Computed values

Q: What does PET-MAD-S 1.6 (machine-learned potential) give for Fr2AgInCl6 (francium silver indium chloride) (space group Fm-3m, #225)?
A: The K0 is 32 GPa.

Task: estimate the MACE-MPA-0 (machine-learned potential) result for SrNiSO6 (space group P312, #149).
Answer: K0 102 GPa

Task: estimate the GGA-PBEsol result for Ta2Pd3Ru3Si4 (tantalum palladium ruthenium silicide) (space group I4/mmm, #139).
Answer: K0 235 GPa

Q: What does r²SCAN give for CrVO4-type thallium(III) phosphate?
A: The K0 is 76 GPa.

Task: estimate the GGA-PBEsol result for intermetallic LaPtNiSn (space group R3m, #160).
Answer: K0 94 GPa

Q: What does GAM give for KPN2 (space group Fd-3m)?
A: The K0 is 179 GPa.

Task: estimate the GGA-PBEsol result for Mg2ScAu (space group F-43m).
Answer: K0 74 GPa

Task: estimate the PET-OMat-S+D3(BJ) (machine-learned potential) result for HgZn5S3Se3 (space group P3m1, #156).
Answer: K0 65 GPa